Within DFT (r2SCAN), Pd at a substitutional site (Pd_Si) in diamond cubic Si (ground-state configuration in each charge state) is found to have a lowest principal value of the elastic dipole (positive if it expands the crystal) (charge +1, Fermi level at the valence band top) of -3.9 eV, a middle principal value of the elastic dipole (positive if it expands the crystal) (charge +1, Fermi level at the valence band top) of -3.0 eV and a highest principal value of the elastic dipole (positive if it expands the crystal) (charge +1, Fermi level at the valence band top) of 5.1 eV.

Within r2SCAN ΔSCF on r2SCAN+rVV10 geometries, an F atom (in CF; bonded to C) of reacted CF2 (split into CF (on Al) and F (on Al)) on bare Al(111) (coverage 0.91 per nm²) (remark: its lab check passed, but had no case like this; other products may be lower) is found to have a core-level F 1s binding energy (from the Fermi level, calibrated to one measured line) of 685.08 eV.

Within PBEsol + non-self-consistent spin-orbit coupling on rescaled r2SCAN geometries, a free-standing 0.45 nm diameter [0001] nanowire of hexagonal palladium silicide (Pd₂Si) in P6̄2m, no. 189 (4 atoms/cell, cell formula Pd₂Si₂) (remark: partly reconstructed from the ideal cut) is found to have a density of states at the Fermi level (broadened, with the Fermi level inside its gap) of 0.0026 states/(eV atom).

Within HSE06 on r2SCAN geometries, an In atom (bonded to 5 O at 2.02 to 2.27 Å) (the higher in coupling of 2 such) in amorphous indium gallium zinc oxide with an atomic ratio of In:Ga:Zn = 2:2:1 (defect-free quenched configuration #4) (remark: such values missed their lab check, which had only other elements; a learned potential made the glass) is found to have a quadrupole coupling C_Q of ¹¹⁵In of 302 MHz.